Simulation summary

According to r²SCAN+rVV10, Rb2Hg2PdBr8 (C2/m) has a rms displacement at 298 K (Pd, a) of 0.135 Å, a rms displacement at 298 K (Pd, b) of 0.128 Å, a rms displacement at 298 K (Pd, c) of 0.142 Å, a rms displacement at 298 K (Br, a) of 0.152 Å, a rms displacement at 298 K (Br, b) of 0.204 Å and a rms displacement at 298 K (Br, c) of 0.176 Å.
According to r²SCAN+rVV10, Cl4 H8 Si5 (#82) has a highest phonon frequency of 2258 cm-1, a mean phonon frequency of 695 cm-1, a Debye temperature of the mean phonon frequency of 1334 K, a widest phonon gap of 1289 cm-1, a zero point energy of 129.3 meV/atom and an isochoric specific heat at 298 K of 0.866 J/(g K).
According to HSE06 + spin-orbit coupling, Ru3 Sn2 Ta2 (#160) has a undoped conductivity over relaxation time (600 K) of 0.0018 ×10¹⁸ per Ω m s and a undoped conductivity over relaxation time (900 K) of 0.053 ×10¹⁸ per Ω m s.
At the r²SCAN+rVV10 level, BiIn2Te4 (P4/nnc) (at 600 K) shows a frequency below which heat is carried in 100 nm grains (50%) of 25 cm-1 and a frequency below which heat is carried in 100 nm grains (90%) of 94 cm-1.
At the HSE06 + spin-orbit coupling level, conduction-band electrons in Bi7 F11 O5 (#5) shows a Seebeck coefficient at 600 K (doping 1e+18 per cm³) of -693 μV/K, a Seebeck coefficient at 600 K (doping 1e+19 per cm³) of -495 μV/K, a Seebeck coefficient at 600 K (doping 1e+20 per cm³) of -299 μV/K and a Seebeck coefficient at 600 K (doping 1e+21 per cm³) of -119 μV/K.
According to r²SCAN+rVV10, Bi2 Mn1 Te4 (#166) (temperature: 300 K) has a lattice thermal conductivity within one 100 nm grain (a) of 1.4 W/(m K), a lattice thermal conductivity within one 100 nm grain (b) of 1.4 W/(m K) and a lattice thermal conductivity within one 100 nm grain (c) of 0.43 W/(m K).
According to HSE06 + spin-orbit coupling, mobile holes (h⁺) in CuAu-ordered CuAlSe2 has a Seebeck coefficient at 900 K (doping 1e+18 per cm³) of 691 μV/K, a Seebeck coefficient at 900 K (doping 1e+19 per cm³) of 494 μV/K, a Seebeck coefficient at 900 K (doping 1e+20 per cm³) of 303 μV/K and a Seebeck coefficient at 900 K (doping 1e+21 per cm³) of 143 μV/K.
At the r²SCAN + spin-orbit coupling level, conduction-band electrons in Cs1 H5 O6 P2 (#15) shows a Seebeck coefficient at 900 K (doping 1e+18 per cm³) of -719 μV/K, a Seebeck coefficient at 900 K (doping 1e+19 per cm³) of -520 μV/K, a Seebeck coefficient at 900 K (doping 1e+20 per cm³) of -323 μV/K and a Seebeck coefficient at 900 K (doping 1e+21 per cm³) of -133 μV/K.
According to r2SCAN, CaPd2Al3 (P6/mmm) has a phonon energy below which half of the resistivity at 77 K lies of 15 meV.
At the r2SCAN level, Dy1 K1 O12 P4 (#15) shows an electronic permittivity of 2.60, a refractive index of 1.61, a birefringence of 0.008, a reflectance below the gap of 0.055, an electronic polarisability of 19.4 Å³ per formula unit and a highest polar longitudinal frequency of 1357 cm-1.
At the r²SCAN+rVV10 level, Gd2 Ge1 I2 (#164) (temperature: 300 K) shows a lattice thermal conductivity (a) of 7.3 W/(m K), a lattice thermal conductivity (b) of 7.3 W/(m K) and a lattice thermal conductivity (c) of 0.88 W/(m K).
At the r²SCAN+rVV10 level, Ge1 In4 Sb2 Te1 (#121) shows a rms displacement at 298 K (Te, c) of 0.116 Å and a rms displacement at 298 K (Te, perpendicular to c) of 0.113 Å.